isolated neutral Li–Co atom pair, lowest-lying electronic state obtained by scalar-relativistic r2SCAN → relative energy E_rel of the second-lowest vs. the lowest electronic configuration found at 1.6 Å 0.39 eV, relative energy E_rel of the second-lowest vs. the lowest electronic configuration found at 1.8 Å 0.21 eV, relative energy E_rel of the second-lowest vs. the lowest electronic configuration found at 2 Å 0.12 eV
a-Ga-Zn-O (cation ratio Ga:Zn = 2:1), defect-free quenched configuration #2 by LAK ΔSCF on r2SCAN geometries (remark: such values missed their lab check; a learned potential made the glass) → offset of the mean oxygen 1s minus gallium 2p binding-energy difference from the crystalline beta-Ga2O3 value -0.14 eV, shift in mean XPS binding energy difference (O 1s − Zn 2p), referenced to crystalline ZnO -0.02 eV
first transition state in the aqueous oxidation of the Si-H bond of Si(GeH3)2F-H (a cluster model of SiGe) by peracetic acid, 3 further explicit waters, etchant at 1 mol/L, multistep oxidation; at this point: Si-O forms and 2 H transfers by ωB97M-V/SMD//B3LYP-D4 → Wiberg bond order between the central Si and the leaving H 0.88, intrinsic atomic orbital (IAO) charge on the Si center 0.84 e, leaving-hydrogen IAO charge -0.17 e, WBI(Si–O, forming) 0.38
β-Si3N4(0001) surface with 6.0 NH2 and 6.0 NH groups per nm², surface N atom (bonded to H and Si, and to Si of the adsorbate; level with the adsorbate-free surface's top heavy atom) beside the adsorbed product of the step N-H* + N-Si(SiCl3)Cl2* → (N)2Si(SiCl3)Cl* + HCl (earlier: Si2Cl6 binds at N-H and loses Cl as HCl; SiCl3 = trichlorosilyl), 0.67 nm⁻² coverage by PBEsol ΔSCF on r2SCAN+rVV10 geometries (remark: its lab check passed, but had no case like this; the product may have lower forms) → N 1s core-level binding energy (CLBE, from the surface's pre-adsorption vacuum level, aligned to one measured peak) 401.54 eV, N 1s chemical shift referenced to the substrate's own N 1s line 0.98 eV